Computed values

## ordered NaHg₀.₅Zn₀.₅Br₂ in No. 121
r²SCAN results
cell volume per atom: 33.4 Å^3/atom

## NiCoSnO₅ in No. 2
r²SCAN+U+rVV10 results
cell volume per atom: 12.6 Å^3/atom

## Ge₂N in No. 9
r²SCAN results
cell volume per atom: 17.6 Å^3/atom

## Sc2SiTe5 in C2/m
r²SCAN+rVV10 results
cell volume per atom: 31.3 Å^3/atom

## Fe₃VSeS₃ in No. 9
r²SCAN+D4 results
cell volume per atom: 15.4 Å^3/atom

## Ca₂Pd(PO₄)₂ in No. 12
r²SCAN results
cell volume per atom: 13.2 Å^3/atom

## Nb₁₂Mn₃Fe in No. 202
r²SCAN results
cell volume per atom: 17.1 Å^3/atom

## InMo₃N₅ in No. 8
r²SCAN results
cell volume per atom: 11.4 Å^3/atom

## Ti₂Ni₄P₃ in No. 38
r²SCAN+rVV10 results
cell volume per atom: 11.8 Å^3/atom

## La₂GaP₃ in No. 62, spin polarisation off
r²SCAN+rVV10 results
cell volume per atom: 23.2 Å^3/atom

## Ni₂ZrGe in No. 194
r²SCAN results
cell volume per atom: 14.2 Å^3/atom

## La₂PtAs₂ in No. 194
r²SCAN results
cell volume per atom: 25.4 Å^3/atom